When the gas-phase reaction HfCpCl3 + Si(NH2)(OSiH3)3 → Hf(NH2)CpCl2 + SiCl(OSiH3)3 (second reactant: a molecular model of an amino group on oxide; surface modeled: silicon oxynitride) is calculated with ωB97X-D3(BJ), the reaction entropy change ΔS at 298 K and a pressure of 1 bar is 1.1 J/(mol K) and the change in zero-point energy on reaction is -2.3 kJ mol⁻¹. When gaseous SbH2Ph (name: dihydrido(phenyl)antimony) is calculated with ωB97M-V//ωB97X-D3(BJ) (remark: not checked against measurements), the IP_vert is 9.10 eV and the adiabatic ionisation potential (AIP) is 8.35 eV. When the band of the O-H stretch of hydrogen-bonded OH bonded to Si (the 2nd highest in wavenumber of 3 such; one mode per cell) at the reacting site before the step O-H* + O-SiMe2(NMe2)* → (O)2SiMe2* + HNMe2 (earlier: SiMe2(NMe2)2 binds at O-H and loses NMe2 as HNMe2) on amorphous SiO2 with 4.1 OH per nm² (1.5 nm² cell) is calculated with GGA-PBEsol (remark: not checked against measurements; one small patch, and a learned potential made the glass), the infrared band strength per cell for out-of-plane polarisation is 0.7 km/mol. We ran rev-vdW-DF2//r²SCAN+rVV10 on the reaction HF(g) → HF(surface, split or whole) on reconstructed fluorinated wurtzite ZnO(10-10) surface bearing F, after adsorption of 4.5 HF molecules per nm² (1.34 nm² supercell) (remark: not checked against measurements; a rebuilt layer, which a real surface needn't reach) and found that its mean differential reaction energy over the range from zero to this coverage is -0.95 eV and its mean energy of reaction for raising the coverage from 3.0 per nm² to this value is -0.85 eV. When Si–N bond cleavage by H2O, aided by H2PO4⁻(aq), in the Si(NHSiH3)3-NH2 cluster model of silicon nitride (associative attack at 1 molar etchant, with 3 more water molecules included explicitly) is calculated with PBE0-D3(BJ)/SMD//B3LYP-D4 (remark: this method missed its lab check; the change with temperature is unreliable; ωB97M-V's Si-N barriers are far below those from measured etch rates), the log₁₀(k_TST/s⁻¹) per bond (80 °C, [etchant] = 1 M) is 5.3 and the log₁₀(k_TST/s⁻¹) per bond (160 °C, [etchant] = 1 M) is 4.8. When gaseous TaMeCl3⁺ (singlet, cation of: trichloro(methyl)tantalum) is calculated with ωB97X-D3(BJ), the Ta Hirshfeld charge is 0.80 e, the Hirshfeld charge of the methyl ligand is 0.07 e and the Hirshfeld charge on each Cl atom is 0.04 e. When polar orthorhombic (Pca21) ZrO2 with Y on 6.25% of the cation sites and compensating vacancies on 1.56% of the O sites (stress-free, one quasi-random Zr30Y2O63 cell, uniform polarization reversal with the polar and spacer layers swapping roles) is calculated with r²SCAN+rVV10 (remark: not checked against measurements), the switching barrier E_b is 32.9 meV per formula unit, the reaction energy of polarization switching, E_final − E_initial, without dopant rearrangement is 16.2 meV per formula unit and the c-axis spontaneous polarization, half the polarization change on switching is 47.4 μC cm⁻². When the reaction Si-O + HCl → Si-Cl + H-O of one molecule with one Si-O bond in organosilica glass (SiCOH) with Si:CH3 = 3:2 (model composition Si27C18O45H54) (attack at the Si of one SiO4 unit, 1.62 Å bond taken as typical, leaving O shared by 2 Si with a bridging angle of 139°) is calculated with PBE0-D3(BJ) on r²SCAN+rVV10 geometries (remark: the same calculation in r2SCAN+rVV10 missed its lab check on reaction energies; the glass is a bond-switching model), the E(product) − E(empty glass) − E(free molecule) is 0.32 eV. When the gas-phase reaction [PbMe2]2 → 2 PbMe2 is calculated with a collision-limit estimate on ωB97M(2)//PBE0-D3(BJ) (remark: not checked against measurements; at the collision or kT/h limit), the log10(k∞,max/s⁻¹) at 400 °C is 13.1. When Br atom loss from gaseous TiClBr3 to form TiClBr2 is calculated with ωB97M-V//ωB97X-D3(BJ) (remark: not checked against measurements; unsure, as CCSD(T) disagrees), the BDE at 0 K is 2.84 eV. When the gas-phase dissociative ionization e⁻ + AlCl2(SMe) → AlCl2 + SMe⁺ + 2 e⁻ is calculated with CCSD(T)//ωB97X-D3(BJ) (remark: not checked against measurements), the minimum energy thermochemically required for the reaction at 0 K is 13.03 eV. When an In atom (neighbours O at 2.15, 2.15, 2.17, 2.21, 2.22 and 2.44 Å; nearest metal In at 3.24 Å; 2.68 Å from the defect) at interstitial H (charge +1; as a hydroxyl; nearest metals Zn at 2.3 Å, In at 2.6 Å, In at 2.7 Å, In at 2.7 Å and Zn at 3.0 Å) in amorphous oxide with a metal composition of In:Ga:Zn = 5:1:3 is calculated with LAK on r²SCAN geometries (remark: such values missed their lab check, which had only other elements; a learned potential made the glass), the ¹¹⁵In quadrupole coupling C_Q (eQV_zz/h) is 78 MHz and the quadrupolar asymmetry is 0.31. We ran RPBE on rescaled rev-vdW-DF2 geometries on a single P-for-Sc substitution 2.6 Å under the mixed Al–Sc termination of Al3Sc(111) (off-site relaxation of P) (remark: the same calculation in rev-vdW-DF2 missed its lab check on pure metals) and found that its substitution energy of P for Sc (P referenced to gas-phase PH3 minus 3/2 H2, Sc to solid Sc) is 2.18 eV and its energy of segregation from the corresponding site 4.9 Å deep to this site (negative if favorable) is -0.53 eV. We ran RPBE on r²SCAN+rVV10 geometries on K/InSe monolayer with one upper-face Se monovacancy (one K atom, no substrate) (remark: the same calculation in r2SCAN+rVV10 missed its lab check) and found that its E_ads at the most favorable site, referenced to the isolated atom, positive for binding is 1.89 eV, its energy at the penetration transition state, referenced to the free atom is 1.46 eV, its energy at the global minimum site vs. adatom on the pristine sheet is -0.61 eV and its transition-state energy for passing through the sheet, relative to an adatom on the pristine sheet is 2.74 eV. When CNH adsorbed on the (111) facet of NiSi2 with Si as the terminating layer is calculated with optB88-vdW//rev-vdW-DF2 (remark: the same calculation in rev-vdW-DF2 missed its lab check), the formation energy w.r.t. CH4(g) + NH3(g) + H2(g) is 2.53 eV. We ran ωB97M-V//ωB97X-D3(BJ) on the gas-phase dissociation IrCp(CO)(NCMe)⁻ (in loosely held pieces) → Ir(CO)(NCMe)⁻ + Cp (NCMe: acetonitrile) (remark: not checked against measurements; far from the other functionals; a ground state's spin is unsure) and found that its dissociation energy at 0 K is 3.44 eV. We ran a collision-limit estimate on ωB97M-V//PBE0-D3(BJ) on the gas-phase reaction GaCpCl2 → GaCl2 + Cp (remark: not checked against measurements) and found that its log10(k∞,max/s⁻¹) at 200 °C is -8.2, its log10(k∞,max/s⁻¹) at 300 °C is -3.4 and its log10(k∞,max/s⁻¹) at 400 °C is 0.0. When gaseous SiI(NMe2)3 (name: tris(dimethylamino)iodosilane) is calculated with PBE0-D3(BJ)//ωB97X-D3(BJ) (remark: not checked against measurements), the IP_vert is 7.76 eV and the adiabatic ionisation potential (AIP) is 7.34 eV. We ran a collision-limit estimate on CCSD(T)//PBE0-D3(BJ) on the gas-phase reaction SiBr(OMe)3 → SiBr(OMe)2 + OMe (remark: not checked against measurements) and found that its log10(k∞,max/s⁻¹) at 200 °C is -36.9, its log10(k∞,max/s⁻¹) at 300 °C is -27.0 and its log10(k∞,max/s⁻¹) at 400 °C is -20.1. We ran r²SCAN on HSE06 geometries on a substitutional oxygen dopant in C [Fd-3m, #227] (charge -1, spin 1/2, about Cs symmetry, nucleus: C with 3 C at 1.47 to 1.49 Å, with the most spin) and found that its Voronoi atomic spin population ρ is 0.553 electrons. We ran B3LYP-D4/C-PCM on the second intermediate in the aqueous oxidation of the Ga-P bond of Ga(OH)2(H2O)-PH2 (a cluster model of GaP) by HO2⁻ (3 further explicit waters, etchant at 1 mol/L, multistep oxidation; at this point: with the bond whole and no new group other than water on the metal after the oxidant has split) and found that its Ga–P(leaving group) distance is 2.391 Å. When the reaction Ni(tmeda)Cl2* + SiI3* → Ni(tmeda)Cl* + SiClI3* on Ni-terminated δ-Ni2Si(100) (axes b < a < c) (tmeda: tetramethylethylenediamine) is calculated with harmonic transition-state theory on optB88-vdW//rev-vdW-DF2 (remark: the same calculation in rev-vdW-DF2 missed its lab check on barriers; close to its periodic image, so may depend on the cell's size; only an estimate, as no saddle converged; further bonds break past the saddle), the log10 of the forward rate constant in site⁻¹ s⁻¹ at 200 °C and unit coverages is 5.2, the log10 of the forward rate constant in site⁻¹ s⁻¹ at 300 °C and unit coverages is 6.7, the log10 of the forward rate constant in site⁻¹ s⁻¹ at 400 °C and unit coverages is 7.7 and the log10 k_b (s⁻¹ per site, unit coverages) at 300 °C is 7.4. When the reaction Ge-O + HF → Ge-F + H-O of one molecule with one Ge-O bond in non-crystalline GeO2 (unreacted molecule beside one Ge–O bond (1.73 Å, chosen for a low saddle-point energy), Ge under attack 4-fold coordinated by O, leaving O 2-fold by Ge at 130° to the bond) is calculated with r²SCAN+rVV10 (remark: a learned potential made the glass), the internuclear distance r between the attacked germanium and the leaving oxygen is 1.73 Å, the distance of the molecule's fluorine atom from the attacked germanium atom is 2.77 Å, the F–H distance (F from the molecule, H the transferred atom) is 0.98 Å and the distance between the leaving O and the transferred H is 2.28 Å. When Cl on O's site in amorphous In-Zn oxide (In:Zn = 1:3) (at an O site originally bonded to Zn at 2.02 Å, In at 2.11 Å, In at 2.11 Å, In at 2.45 Å) is calculated with HSE (remark: a learned potential made the glass; not checked against measurements; one site in one model), the reaction energy ΔE for V_O (charge 0) + ½Cl2 → filled site (charge +1) with E_F at the conduction band minimum (negative if favourable) is -1.49 eV and the reaction energy ΔE for V_O (charge +2) + ½Cl2 → filled site (charge +1) with E_F at the conduction band minimum (negative if favourable) is -0.56 eV. When MoI2 on Mo(110) with 6.2 preadsorbed O atoms per nm² (supercell area of 1.12 nm²) is calculated with optB88-vdW//rev-vdW-DF2 (remark: the same calculation in rev-vdW-DF2 missed its lab check on clean surfaces; the layer rearranges into a higher form than its reference, and a lower one may exist; a bond is so stretched that an adsorbate may be little more than its pieces; an adsorbed state may be short-lived), the adsorption energy penalty vs. the clean surface (positive = weaker binding) is 1.28 eV. We ran r²SCAN on an O atom (bonded to 2 In, 1 Ga and 1 Zn; 3.77 Å from the defect) at interstitial H (charge +1; as a hydroxyl; nearest metals Zn at 2.5 Å, Zn at 2.5 Å, In at 2.8 Å, Zn at 3.4 Å and In at 3.5 Å) in low-density non-crystalline InGaZnO4 (mass density 5.53 g/cm³) (remark: such values missed their lab check; a learned potential made the glass) and found that its ¹⁷O quadrupolar coupling constant C_Q is 3.15 MHz and its quadrupolar asymmetry is 0.63. When an isolated neutral B–Na atom pair (lowest state identified, atoms colliding head-on, vs. initial relative kinetic energy) is calculated with scalar-relativistic LDA (remark: not checked against measurements), the minimum approach distance at an energy of 1000 eV is 0.2338 Å and the minimum approach distance at an energy of 3000 eV is 0.1267 Å. We ran PBEsol ΔSCF on r²SCAN+rVV10 geometries on a C atom (bonded to 3 H and Al; one of 2 alike) of intact adsorbed AlMe3 on clean MgO(100) (at a coverage of 0.71/nm²) (remark: its lab check passed, but had no case like this) and found that its C 1s core ionization energy (relative to the vacuum level of the surface with no adsorbate, calibrated using one experimental peak) is 287.88 eV. When substitutional nickel on the silicon site in 4H-SiC (4H polytype, charge -2, spin 1, on the hexagonal site of Si, about C3v symmetry, nucleus: Si with 4 C at 1.82 to 1.91 Å, 3.1 Å from the atom with the most spin, mean of 3 alike) is calculated with DD-PBE0 on HSE06 geometries (remark: the isotropic part lacks core polarization), the A_iso(²⁹Si) is 3.93 MHz and the axial component b of the ²⁹Si hyperfine tensor (A∥ = a + 2b) is -0.63 MHz. When O interstitial in amorphous In-Ga-O (In:Ga = 1:1) (at a site where it rests at charge 0 as a peroxide ion, with O bonded to In at 2.19 Å, In at 2.24 Å, Ga at 2.33 Å, and O bonded to Ga at 1.87 Å, In at 2.36 Å, Fermi level at the conduction band minimum, against ½O2) is calculated with r²SCAN (remark: a learned potential made the glass; not checked against measurements, and a related check on crystals missed; a single hole may be bound too weakly; one site in one model), the energy of formation for charge state -1 is 0.32 eV. When a 3-atom rhodium cluster supported on β-Si3N4(10-10) bearing 4.5 NH2 and 4.5 NH per square nanometre (putative global minimum, unreacted with the surface) is calculated with rev-vdW-DF2 (remark: the same calculation in r2SCAN+rVV10 missed its lab check; an atom lies within the surface; may include a change of the surface itself; the flat form isn't level), the energy gain per atom on clustering of isolated adatoms (positive if clustering is favorable) is 0.95 eV and the ΔE for detaching one adatom to infinite separation on the surface is 1.74 eV. We ran ωB97M-V//ωB97X-D3(BJ) on the gas-phase dissociative ionization e⁻ + CrS2 → CrS⁺ + S + 2 e⁻ (remark: not checked against measurements; spin-contaminated) and found that its minimum energy thermochemically required for the reaction at 0 K is 10.71 eV.